First-principles data

With DFT (PBEsol), we obtain for the point defect As_Si in wurtzite-stannite Cu2CdSiS4 (1/4 substitution) (remark: doubtful) a total spin magnetic moment of the cell of 0.299 Bohr magnetons and a maximum site-projected spin moment of 0.040 Bohr magnetons.
Calculations on the point defect K_La in monoclinic lanthanum niobate (1/4 substitution) with DFT (PBEsol) yield a total spin magnetic moment of the cell of 1.963 Bohr magnetons and a maximum site-projected spin moment of 0.472 Bohr magnetons.
With BLYP, we obtain for Sn substituting for Ta (site 2 of 2) in LaLuTa2O8 (P2) (1 in 4) a total spin magnetic moment of the cell of 1 Bohr magnetons and a maximum site-projected spin moment of 0.295 Bohr magnetons.
With r²SCAN+D3(BJ)-ATM, we obtain for the point defect Bi_Se in MgZn5S5Se (P3m1) (1/4 substitution) (remark: doubtful: the moment doesn't fit the electron count, so bands are partly filled on this k-mesh) a total spin magnetic moment of the cell of 0.556 Bohr magnetons and a maximum site-projected spin moment of 0.139 Bohr magnetons.
With r²SCANh, we obtain for the point defect Pb_In (site 2 of 6) in In6AlP7 (R3m) (1/18 substitution) (remark: doubtful) a total spin magnetic moment of the cell of 0.500 Bohr magnetons and a maximum site-projected spin moment of 0.077 Bohr magnetons.
Calculations on a neutral Cu-on-Sn antisite in CuSnAsS4 (Imma) (28-atom cell) with r²SCAN+D3(BJ)-ATM (remark: doubtful: the moment doesn't fit the electron count, so bands are partly filled on this k-mesh) yield a total spin magnetic moment of the cell of 1.463 Bohr magnetons and a maximum site-projected spin moment of 0.412 Bohr magnetons.
Calculations on the neutral point defect V_Sc (site 2 of 2) in YSc4AlN6 (C2/m) (calculated in a cell of 36 atoms) with BEEF-vdW (remark: doubtful) yield a total spin magnetic moment of the cell of 0.939 Bohr magnetons.
With r2SCAN meta-GGA, we obtain for the point defect Ga_Mo in ε-molybdenum trioxide (1/8 substitution) a total spin magnetic moment of the cell of 1 Bohr magnetons and a maximum site-projected spin moment of 0.367 Bohr magnetons.
With HSE06+D3(BJ), we obtain for the point defect Pb_Bi (5-fold site) in BiAt (C2/m) (1/12 substitution) (remark: doubtful) a total spin magnetic moment of the cell of 1 Bohr magnetons.
With r²SCAN+D3(BJ), we obtain for the neutral point defect I_S (site 1 of 2) in ZrS2I2 (C2/m) (calculated in a cell of 30 atoms) a total spin magnetic moment of the cell of 1 Bohr magnetons and a maximum site-projected spin moment of 0.469 Bohr magnetons.
Calculations on the point defect P_S (site 3 of 3) in La3NiAlS7 (P6_3) (1/28 substitution) with vdW-DF2 (remark: not the ground state) yield a total spin magnetic moment of the cell of 8.998 Bohr magnetons and a maximum site-projected spin moment of 1.211 Bohr magnetons.
Calculations on the point defect Ta_Ti (site 2 of 2) in Sr2Ti3O8 (C2/m) (1/6 substitution) with r2SCAN meta-GGA yield a total spin magnetic moment of the cell of 1 Bohr magnetons and a maximum site-projected spin moment of 0.444 Bohr magnetons.
Calculations on a neutral Ga vacancy (site 2 of 2) in Zn3Ga2Se6 (R3) (44-atom cell) with DSH (remark: doubtful) yield a total spin magnetic moment of the cell of 3 Bohr magnetons.
Calculations on a neutral H interstitial in Fr2PdH6 (Fm-3m) (36-atom cell) with r2SCAN meta-GGA yield a total spin magnetic moment of the cell of 1 Bohr magnetons.
Calculations on the point defect Pb_Sb in Cs3SbTe3 (R3m) (1/4 substitution) with DFT-LDA (remark: doubtful: the moment doesn't fit the electron count, so bands are partly filled on this k-mesh) yield a total spin magnetic moment of the cell of 0.834 Bohr magnetons and a maximum site-projected spin moment of 0.086 Bohr magnetons.
Calculations on the point defect Ir_Ge in HfGeO4 (hafnium germanate) (I4_1/a) (with 25% iridium) with r2SCAN meta-GGA yield a total spin magnetic moment of the cell of 1 Bohr magnetons and a maximum site-projected spin moment of 0.530 Bohr magnetons.
Calculations on the point defect Si_Al in Rb6AlSb3 (P2_1/m) (1/4 substitution) with r²SCAN+D3(BJ) (remark: doubtful: the moment doesn't fit the electron count, so bands are partly filled on this k-mesh) yield a total spin magnetic moment of the cell of 0.750 Bohr magnetons and a maximum site-projected spin moment of 0.194 Bohr magnetons.
With DFT-LDA, we obtain for the neutral point defect V_Ca (site 2 of 2) in LiCa2AgCl6 (R3) (calculated in a cell of 30 atoms) (remark: doubtful) a total spin magnetic moment of the cell of 0.000 Bohr magnetons.
Calculations on Mg substituting for Ge (site 1 of 2) in GeS2 (Fdd2) (1 in 12) with r2SCAN meta-GGA yield a total spin magnetic moment of the cell of 2 Bohr magnetons and a maximum site-projected spin moment of 0.329 Bohr magnetons.
Calculations on the point defect Ga_Pb in Sr4HgPb2 (R-3m) (1/8 substitution) with DFT (PBEsol) (remark: doubtful) yield a total spin magnetic moment of the cell of 0.270 Bohr magnetons and a maximum site-projected spin moment of 0.057 Bohr magnetons.
Calculations on the point defect As_Te (site 2 of 2) in WMo2Se2Te4 (P-6m2) (1/16 substitution) with rVV10 (remark: doubtful: the moment doesn't fit the electron count, so bands are partly filled on this k-mesh) yield a total spin magnetic moment of the cell of 0.778 Bohr magnetons and a maximum site-projected spin moment of 0.121 Bohr magnetons.
With r2SCAN meta-GGA, we obtain for the neutral point defect V_In (site 2 of 2) in CuIn2Se3Cl (P1) (calculated in a cell of 35 atoms) a total spin magnetic moment of the cell of 1 Bohr magnetons and a maximum site-projected spin moment of 0.269 Bohr magnetons.
With WC, we obtain for the point defect Ni_Co in K2AuCoO4 (Pm) (1/4 substitution) a total spin magnetic moment of the cell of 7 Bohr magnetons and a maximum site-projected spin moment of 1.531 Bohr magnetons.
With AK13, we obtain for the neutral point defect Cu_i in Sr2NH (strontium nitride hydride) (R-3m) (calculated in a cell of 28 atoms) a total spin magnetic moment of the cell of 1 Bohr magnetons and a maximum site-projected spin moment of 0.185 Bohr magnetons.